rev-vdW-DF2 run on Al(N(CH3)2)2I → Al(N(CH3)2)2 + I (all species adsorbed, Al3Ta(110), Al termination) (remark: this method missed its lab check; the top lies below the separated reactants or products) finished: forward barrier E_a,fwd, referenced to the adsorbed reactant = 0.45 eV, transition-state energy relative to the gas-phase reactant = -2.77 eV
optB88-vdW//rev-vdW-DF2 run on the reaction SiHF* → SiH* + F* on Mo/Si-terminated tetragonal MoSi2(110) (remark: the same calculation in rev-vdW-DF2 missed its lab check) finished: forward barrier E_a,fwd, referenced to the adsorbed reactant = 0.77 eV
RPBE//rev-vdW-DF2 run on P2(a) → 2 P(a) step on a Mo3Si(110) slab with Si termination (remark: a bond is so stretched that an adsorbate may be little more than its pieces) finished: forward barrier E_a,fwd, referenced to the adsorbed reactant = 0.27 eV
rev-vdW-DF2 run on reaction SiH3Cl* → SiH3* + Cl* on Si-terminated C54-TiSi2(111) precovered with 10.3 Cl per nm², lateral cell area: 1.36 nm² (remark: this method missed its lab check on clean surfaces' barriers; the surface itself rearranges; the layer rearranges into a lower form than its reference; the layer has a lower arrangement that the search missed; the barrier may be too high, as the path starts above the reactants' lowest state; counts from the reactant's rearranged layer; the top may be too high, as its layer is in a higher form than the reactant's; may include a further rebuilding of the surface) finished: forward barrier E_a,fwd, referenced to the adsorbed reactant = 2.37 eV, E_a,rev (from separately adsorbed products) = 1.62 eV
optB88-vdW//rev-vdW-DF2 run on the reaction Mo((CH3)3CN)* → Mo(CH3C(CH2)(CH3)N)* + H* on Mo/N-terminated β-Mo2N(001) (remark: the same calculation in rev-vdW-DF2 missed its lab check; the program warned about an electronic state) finished: forward barrier E_a,fwd, referenced to the adsorbed reactant = 0.91 eV
RPBE//rev-vdW-DF2 run on elementary step HCN* → CN* + H* at the Ni/Si-terminated (111) surface of NiSi finished: forward barrier E_a,fwd, referenced to the adsorbed reactant = 1.47 eV, transition-state energy relative to the gas-phase reactant = 0.13 eV
r2SCAN+rVV10//rev-vdW-DF2 run on CCHCH(O)CCC* fragmentation step giving CCCCHO* + CHC* on an Ru(10-11) slab (remark: the same calculation in rev-vdW-DF2 missed its lab check) finished: forward barrier E_a,fwd, referenced to the adsorbed reactant = 0.73 eV
optB88-vdW//rev-vdW-DF2 run on the reaction CoH(PF3)4* → Co(PF3)4* + H* on Al/Co-terminated CoAl(110) precovered with 1.9 PF3 per nm², 1.6 nm² cell (remark: the same calculation in rev-vdW-DF2 missed its lab check on clean surfaces' barriers; the program warned about an electronic state) finished: forward barrier E_a,fwd, referenced to the adsorbed reactant = 0.40 eV, transition-state energy relative to the gas-phase reactant = -0.55 eV, change in transition-state energy from the clean surface, with both energies relative to the gas = -0.11 eV
optB88-vdW//rev-vdW-DF2 run on loss of one Cl atom from adsorbed MoO2Cl to the Mo(111) surface, leaving MoO2* and Cl* (remark: the same calculation in rev-vdW-DF2 missed its lab check) finished: forward barrier E_a,fwd, referenced to the adsorbed reactant = 0.22 eV
rev-vdW-DF2 run on reaction CN* → C* + N* on N/Ti-terminated TiN(100) (remark: this method missed its lab check; a much lower path may exist) finished: forward barrier E_a,fwd, referenced to the adsorbed reactant = 3.45 eV
r2SCAN+rVV10//rev-vdW-DF2 run on CH2CH* dissociation to C2H2* + H* over the Ru/Si-terminated CsCl-type RuSi(110) slab (remark: the same calculation in rev-vdW-DF2 missed its lab check) finished: forward barrier E_a,fwd, referenced to the adsorbed reactant = 0.93 eV
optB88-vdW//rev-vdW-DF2 run on reaction SiC* → C* + Si* on Si-terminated CoSi2(111) (remark: the same calculation in rev-vdW-DF2 missed its lab check) finished: forward barrier E_a,fwd, referenced to the adsorbed reactant = 0.98 eV